Computed values

Compound & Space group & Case & Functional & Remark & Result \\
\hline
Pb$_4$Se$_2$STe & Cm & - & vdW-DF3-opt2 & - & E$_f$ -0.55 eV per atom \\
HgBe$_3$STe$_3$ & Amm2 & - & MACE-MPA-0 (machine-learned potential) & - & E$_f$ -0.37 eV per atom \\
GaAl$_2$As$_3$ & Pmn2$_1$ & - & revTPSS & doubtful: it includes the strain energy of another functional's geometry & E$_f$ -0.40 eV per atom \\
Sc$_2$Pd$_2$ZnAu & Amm2 & - & r2SCAN+SOC & - & volume 17.0 Å³/atom \\
SrCaSb & I4/mmm & at 6 GPa & LDA+SOC & - & lowest zone-centre optic mode frequency (negative when imaginary) 67.85 cm⁻¹ \\
Mn2GeSiAs4 & I-4 & - & BLYP & not the ground state & net spin moment 1.18 μ_B/atom \\
Cs$_2$CaThSe$_4$ & P2/m & - & Hartree-Fock & - & calculated energy gap 8.18 eV \\
KNaAg$_2$Se$_2$ & P$\bar{3}$m1 & - & r2SCAN meta-GGA & - & calculated direct gap E$_g$,dir 0.455 eV \\
Mo$_3$S$_3$Se$_2$Te & P3m1 & - & PET-OMAD-S+D3(BJ) (machine-learned potential) & - & elastic stiffness c44 28.49 GPa; Poisson's ratio (Voigt–Reuss–Hill average) 0.249 \\
Cs$_4$Na$_2$Li$_2$Te$_3$Se & Fmm2 & - & r2SCAN meta-GGA & - & calculated density 3.964 g/cm³; ⟨d$_{NN}$⟩ 3.217 Å; lattice parameter a 10.28 Å; unit-cell parameter b 10.30 Å; lattice parameter c 16.67 Å; average distance from Te to its 4 nearest neighbors 3.051 Å \\
BaAs$_2$P & C2/m & - & SCAN & - & calculated energy gap 0.67 eV \\
LaSrMg$_4$ & F$\bar{4}$3m & - & DFT (PBEsol) & without LO-TO splitting & highest-frequency Γ mode without LO–TO splitting 280 cm⁻¹ \\
ScHfB$_4$ & Immm & - & HISS & - & electronic density of states near the Fermi level (within about 0.2 eV) 0.145 states/eV per atom \\
rubidium tellurite & P321 & -0.75% biaxial strain in the (0001) plane & HISS & without LO-TO splitting & highest-frequency Γ mode without LO–TO splitting 829 cm⁻¹ \\
CoMn & Pm$\bar{3}$m & - & r2SCAN meta-GGA & - & net spin moment 2.02 μ_B/atom \\
Zr$_3$Ir$_2$NiZnAl$_2$ & Amm2 & - & r2SCAN meta-GGA & doubtful & electron-phonon coupling constant λ 0.467 \\